Computed values

AlB2-type NbB2 was studied in WC+SOC, where its electronic DOS in a window of about ±0.2 eV centered on the Fermi energy equals 0.342 states/eV per atom and its ⟨vF⟩ equals 8.185 10⁵ m/s. Within PET-OMat-S (machine-learned potential), Ag2Pt3Zn (space group P4/mmm) is found to have a V/N of 16 Å³/atom. Within hybrid DFT (HSE06), Be2Zn3Se4Te (space group R3m) (-3% biaxial strain in the (11-20) plane) is found to have a strain component in the direction normal to (11-20) of 2.219 %. AuInPd2 (space group P4/mmm) was studied in DFT (PBEsol), where its polarization-averaged intraband plasma energy equals 6.212 eV, its ωp (basal plane) equals 6.719 eV, its Drude ħω_p (c-axis component) equals 5.047 eV, its ρ0λ averaged over transport directions equals 11.83 10⁻¹⁶ Ω m², its in-plane ρλ product equals 10.03 10⁻¹⁶ Ω m² and its ρ0λ along c equals 18.43 10⁻¹⁶ Ω m². Within DFT (PBEsol), MgB2Se4 (space group I4/m) is found to have a V/N of 20 Å³/atom. Within hybrid DFT (HSE06), MgZrIrAl (space group F-43m) is found to have a theoretical band gap of 1.5 eV. Within DFT (PBEsol), Na2CaGeCl6 (space group R3) (-2.25% biaxial strain in the (0001) plane, other dimensions held) (remark: without LO-TO splitting) is found to have a top zone-centre optical mode of 251 cm⁻¹. Within DFT (PBEsol), CeCoGe3 (space group I4mm) (-0.5% uniaxial strain along [100]) is found to have an electronic DOS in a window of about ±0.2 eV centered on the Fermi energy of 1.291 states/eV per atom, an energy difference ΔE with respect to the unstrained lattice of 0.239 meV/atom and a uniaxial stress σ (positive in tension) of -0.811 GPa.